Simulation summary

We ran PBE0-D3(BJ)/SMD//B3LYP-D4 on the aqueous cleavage of the Si-N bond of Si(NH2)2F-NHSiH3 (a cluster model of silicon nitride) by F⁻ (6 further explicit waters, etchant at 1 mol/L, associative path) (remark: this method missed its lab check; the change with temperature is unreliable; probably overstates the barrier, as another protonated group would leave first; ωB97M-V's Si-N barriers are far below those from measured etch rates) and found that its common logarithm of the transition-state theory (TST) rate per bond per second in 1 molar etchant at 80 °C is 3.6.

We ran r²SCAN on ZrO2 with the monoclinic P21/c structure, Ga acceptors on 12.5% of the cation sublattice, O-site vacancies (3.12%) providing charge compensation (-2% biaxial strain relative to the polar phase's (111) plane, lowest-energy orientation for this phase, one Zr28Ga4O62 SQS cell) (remark: not checked against measurements; the monoclinic phase is strongly distorted) and found that its shortest cell edge in the pseudocubic setting is 5.069 Å, its intermediate pseudo-cubic cell parameter is 5.153 Å and its max(a_pc, b_pc, c_pc) is 5.376 Å.